First-principles data

When a top Zn atom (originally bonded to 5 F) carrying 1 acnac (the surface has 1 F fewer; acnac = 4-iminopent-2-en-2-olate) on (110) ZnF2 surface (cell area 1.65 nm²) is calculated with r²SCAN+rVV10, the atoms-in-molecules (AIM) Bader charge of Zn is 1.47 e, the total ligand charge by Bader partitioning is -0.56 e, the distance the Zn atom is displaced outwards is 0.20 Å, the smallest bond length linking the zinc atom to the surface is 2.05 Å and the residual coordination number of the Zn atom to the surface is 5.